Fe2BaS4 (space group I4/m, #87), -0.5% uniaxial strain along [001] / DFT-LDA (remark: doubtful: the average over energy may be far from the value at the Fermi level itself, and can even change the other way) / electronic density of states near the Fermi level (within about 0.2 eV) 0.607 states/eV per atom
AuLa (space group Cmcm, #63), at 2 GPa / DFT (PBE) / electronic density of states near the Fermi level (within about 0.2 eV) 0.707 states/eV per atom / Fermi velocity averaged over the Fermi surface 4.458 10⁵ m/s
VNbN2 (space group Pmm2, #25), +0.8% biaxial strain in the (001) plane / DFT (PBE) / electronic density of states near the Fermi level (within about 0.2 eV) 0.132 states/eV per atom / strain energy 2.743 meV atom⁻¹ / mean in-plane stress (negative in compression) 5.543 GPa
Li2RhMn (space group Fm-3m, #225), at 3 GPa / r2SCAN meta-GGA / electronic density of states near the Fermi level (within about 0.2 eV) 0.215 states/eV per atom / Fermi velocity averaged over the Fermi surface 7.829 10⁵ m/s / spin polarisation in the vicinity of the Fermi level -1.19 % / largest on-site spin moment 4.150 Bohr magnetons
FeCo (space group Pm-3m, #221), +2% uniaxial strain along [111], other dimensions held / DFT-LDA / electronic density of states near the Fermi level (within about 0.2 eV) 0.835 states/eV per atom / spin polarisation in the vicinity of the Fermi level -67.47 % / largest on-site spin moment 2.591 Bohr magnetons / strain energy 4.972 meV atom⁻¹ / applied uniaxial stress (σ > 0 for tension) 8.365 GPa; vs lab value: unstrained FeCo (Pm-3m): ordered moment = 2.9 μB (for Fe)
SnFeLa2S6 (space group Fm-3m, #225) / RPBE / electronic density of states near the Fermi level (within about 0.2 eV) 0.626 states/eV per atom / spin polarisation in the vicinity of the Fermi level -81.27 % / largest on-site spin moment 1.518 Bohr magnetons
AgSb2Au (space group Cmmm, #65), at 4.5 GPa / DFT (PBE) / electronic density of states near the Fermi level (within about 0.2 eV) 0.391 states/eV per atom / Fermi velocity averaged over the Fermi surface 12.07 10⁵ m/s
ScB3N4 (space group P-6m2, #187) / rev-vdW-DF2 / electronic density of states near the Fermi level (within about 0.2 eV) 0.148 states/eV per atom